Computed values

Crystal, Case, Functional, Remark, Adiabatic ionization energy [eV]
gaseous GeCl(CO), name: carbonylchlorogermanium, ωB97M-V//ωB97X-D3(BJ), not checked against measurements, 7.16
gaseous PtOF, name: fluorooxoplatinum, CCSD(T)//ωB97X-D3(BJ), not checked against measurements; a ground state's spin is unsure; spin-contaminated, 10.84
gaseous Ga(SiMe3), name: (trimethylsilyl)gallium, ωB97M-V//ωB97X-D3(BJ), not checked against measurements, 6.48
gaseous SiBr2I, name: dibromoiodosilyl radical, PBE0-D3(BJ)//ωB97X-D3(BJ), -, 7.54